Computed values

crystal, system, theory, remark, transition level above valence band (0/-1) [eV], transition level below conduction band (0/-1) [eV]
elemental silicon, "C interstitial complexed with a substitutional Ga impurity, total spin moment of 1 μB in the 0 charge state and 0 μB in the -1 charge state, with a metastable structure in the -1 charge state", DFT (r2SCAN), this method missed its lab check, 0.77, 0.01